First-principles data

Crystal	Space group	System	Theory	Remark	Result
NiZr₃Si₄	Pm	lattice parameters set to Zr₃TiSi₄ values	PBEsol	-	density of electronic states g(E) within roughly 0.2 eV on either side of the Fermi level 0.557 states/eV per atom
Ti3NbN4	I4/mmm	+0.5% biaxial strain in the (110) plane	PBEsol	-	density of electronic states g(E) within roughly 0.2 eV on either side of the Fermi level 0.444 states/eV per atom
Al₃Pt₂	P3̄m1	-	PBE	-	density of electronic states g(E) within roughly 0.2 eV on either side of the Fermi level 0.172 states/eV per atom
B1 HoAs	-	-	revTPSS	not the ground state	density of electronic states g(E) within roughly 0.2 eV on either side of the Fermi level 0.471 states/eV per atom; ⟨vF⟩ 1.399 10⁵ m/s; DOS spin polarization near EF -65.68 %; maximum site-projected spin moment 3.749 μB
In₂Ni₃Au₂	Cm	-	LDA	-	density of electronic states g(E) within roughly 0.2 eV on either side of the Fermi level 0.560 states/eV per atom
Cr₂TiGe₆	C222	-3% (001) biaxial strain	BLYP	doubtful	density of electronic states g(E) within roughly 0.2 eV on either side of the Fermi level 0.392 states/eV per atom; DOS spin polarization near EF -16.37 %
V2O5	I4/mmm	at 10 GPa	r2SCAN	-	density of electronic states g(E) within roughly 0.2 eV on either side of the Fermi level 0.218 states/eV per atom
Al₄Au₄ZrBa	P4mm	P = 2 GPa	PBE	-	density of electronic states g(E) within roughly 0.2 eV on either side of the Fermi level 0.508 states/eV per atom
Nb₂ZrHfN₄	Pmm2	-	LDA	-	density of electronic states g(E) within roughly 0.2 eV on either side of the Fermi level 0.437 states/eV per atom
In2SbBr	P-6m2	at 4 GPa	PBEsol+D3(BJ)	-	density of electronic states g(E) within roughly 0.2 eV on either side of the Fermi level 0.374 states/eV per atom
PbCo	Pm3̄m	-	PBEsol	-	density of electronic states g(E) within roughly 0.2 eV on either side of the Fermi level 0.748 states/eV per atom; ⟨vF⟩ 3.855 10⁵ m/s; DOS spin polarization near EF -22.88 %; maximum site-projected spin moment 1.011 μB
HfWSi4	Amm2	-	PBE+rVV10L	-	density of electronic states g(E) within roughly 0.2 eV on either side of the Fermi level 0.456 states/eV per atom
Sc6MgCdC2	Fm-3m	-1.5% biaxial strain in the (001) plane	PBE	-	density of electronic states g(E) within roughly 0.2 eV on either side of the Fermi level 1.244 states/eV per atom; mean biaxial stress (tension positive) -2.438 GPa
Al₂Rh₄NbTi	Pmm2	lattice parameters set to TiNbCo₄Al₂ values	PBEsol	-	density of electronic states g(E) within roughly 0.2 eV on either side of the Fermi level 0.625 states/eV per atom
Hf₅C₂N₃	R3̄m	+2.4% (0001) biaxial strain	PBEsol	-	density of electronic states g(E) within roughly 0.2 eV on either side of the Fermi level 0.234 states/eV per atom
NiCo₂Si₆	I4/mmm	+1.6% (110) biaxial strain	PBE	-	density of electronic states g(E) within roughly 0.2 eV on either side of the Fermi level 0.263 states/eV per atom; strain energy 4.192 meV/atom; mean biaxial stress (tension positive) 3.254 GPa